First-principles data

4H-tin disulfide by Boltzmann equation in r²SCAN+rVV10 -> ratio of coherence conductivity κ_c to total lattice thermal conductivity κ_L at 300 K (BTE with the r2SCAN functional) 0.87 %, r2SCAN Boltzmann-transport lattice thermal conductivity anisotropy (highest/lowest direction) at 300 K 8.55, lowest directional κ_L at 300 K (r2SCAN, phonon BTE) 1.87 W/mK, average relative linewidth ⟨Γ/ω⟩ at 300 K from the r2SCAN phonon Boltzmann equation 1.84 %, mean phonon thermal conductivity κ_ph at 300 K from r2SCAN (van der Waals interactions included for layered and chain compounds) 11.3 W/mK
monoclinic Ba₃Si₂As₄ (C2/c, no. 15) by Boltzmann equation in r²SCAN+rVV10 -> ratio of coherence conductivity κ_c to total lattice thermal conductivity κ_L at 300 K (BTE with the r2SCAN functional) 10.00 %, r2SCAN Boltzmann-transport lattice thermal conductivity anisotropy (highest/lowest direction) at 300 K 1.33, lowest directional κ_L at 300 K (r2SCAN, phonon BTE) 1.28 W/mK, average relative linewidth ⟨Γ/ω⟩ at 300 K from the r2SCAN phonon Boltzmann equation 1.70 %, r2SCAN BTE lattice thermal conductivity at 300 K, averaged over x, y and z 1.42 W/mK, orientationally averaged lattice contribution to the thermal conductivity for a crystallite size of 20 nm at 300 K (vdW-corrected r2SCAN) 0.741 W/mK
β-tellurium trioxide by Boltzmann equation in r²SCAN -> ratio of coherence conductivity κ_c to total lattice thermal conductivity κ_L at 300 K (BTE with the r2SCAN functional) 0.85 %, r2SCAN Boltzmann-transport lattice thermal conductivity anisotropy (highest/lowest direction) at 300 K 1.56, minimum over directions of the r2SCAN lattice thermal conductivity (LTC) at 300 K 50.6 W/mK, average relative linewidth ⟨Γ/ω⟩ at 300 K from the r2SCAN phonon Boltzmann equation 0.66 %, r2SCAN BTE lattice thermal conductivity at 300 K, averaged over x, y and z 59.94 W/mK
CaLaMgTaO6 (Pc) by Boltzmann equation in r²SCAN -> ratio of coherence conductivity κ_c to total lattice thermal conductivity κ_L at 300 K (BTE with the r2SCAN functional) 14.34 %, r2SCAN Boltzmann-transport lattice thermal conductivity anisotropy (highest/lowest direction) at 300 K 1.24, lowest directional κ_L at 300 K (r2SCAN, phonon BTE) 2.98 W/mK, average relative linewidth ⟨Γ/ω⟩ at 300 K from the r2SCAN phonon Boltzmann equation 2.66 %, lattice thermal conductivity (κ_xx + κ_yy + κ_zz)/3 at 300 K in r2SCAN 3.37 W/mK
trigonal SnHgTeO₆ (P3̄1c, no. 163) by Boltzmann equation in r²SCAN -> ratio of coherence conductivity κ_c to total lattice thermal conductivity κ_L at 300 K (BTE with the r2SCAN functional) 5.67 %, r2SCAN Boltzmann-transport lattice thermal conductivity anisotropy (highest/lowest direction) at 300 K 1.73, lowest directional κ_L at 300 K (r2SCAN, phonon BTE) 3.03 W/mK, average relative linewidth ⟨Γ/ω⟩ at 300 K from the r2SCAN phonon Boltzmann equation 1.30 %, lattice thermal conductivity (κ_xx + κ_yy + κ_zz)/3 at 300 K in r2SCAN 4.5 W/mK
monoclinic Ga₂Sr₃P₄ (C2/c, no. 15) by Boltzmann equation in r²SCAN -> ratio of coherence conductivity κ_c to total lattice thermal conductivity κ_L at 300 K (BTE with the r2SCAN functional) 7.48 %, r2SCAN Boltzmann-transport lattice thermal conductivity anisotropy (highest/lowest direction) at 300 K 1.30, lowest directional κ_L at 300 K (r2SCAN, phonon BTE) 1.98 W/mK, average relative linewidth ⟨Γ/ω⟩ at 300 K from the r2SCAN phonon Boltzmann equation 1.70 %, lattice thermal conductivity (κ_xx + κ_yy + κ_zz)/3 at 300 K in r2SCAN 2.35 W/mK
tetragonal Ag₂CaGeS₄ (P4̄2m, no. 111) by Boltzmann equation in r²SCAN -> ratio of coherence conductivity κ_c to total lattice thermal conductivity κ_L at 300 K (BTE with the r2SCAN functional) 26.80 %, r2SCAN Boltzmann-transport lattice thermal conductivity anisotropy (highest/lowest direction) at 300 K 1.36, lowest directional κ_L at 300 K (r2SCAN, phonon BTE) 0.58 W/mK, average relative linewidth ⟨Γ/ω⟩ at 300 K from the r2SCAN phonon Boltzmann equation 6.60 %, r2SCAN BTE lattice thermal conductivity at 300 K, averaged over x, y and z 0.72 W/mK
rhombohedral Zn₂TeSe (R3m, no. 160) by Boltzmann equation in r²SCAN -> ratio of coherence conductivity κ_c to total lattice thermal conductivity κ_L at 300 K (BTE with the r2SCAN functional) 0.66 %, r2SCAN Boltzmann-transport lattice thermal conductivity anisotropy (highest/lowest direction) at 300 K 1.05, lowest directional κ_L at 300 K (r2SCAN, phonon BTE) 10.89 W/mK, average relative linewidth ⟨Γ/ω⟩ at 300 K from the r2SCAN phonon Boltzmann equation 1.05 %, r2SCAN BTE lattice thermal conductivity at 300 K, averaged over x, y and z 11.22 W/mK